According to PET-OMAD-S (machine-learned potential), ScInZnSe3 (scandium indium zinc selenide) in Cmcm has a mean atomic volume of 23 A^3/atom.

At the GGA-PBEsol level, Cs2SbOF5 in I4mm (cell parameters taken from Cs2BiOF5) (remark: without LO-TO splitting) shows an ω_max(Γ) of 769 1/cm.

According to vdW-DF-cx, corundum-type V2O3 in R-3c has a magnetic moment of 0.5 μB/atom.

At the rVV10 level, ZrNbGe in I4/mmm shows a calculated band gap E_g of 0.0 eV.